Computed values

α-AlF3(11-20), top Al atom (originally bonded to 5 F), 1.39 nm² cell by r2SCAN+rVV10 → Bader charge of the Al atom 2.65 e, shortest bond length between the Al atom and the surface 1.76 angstrom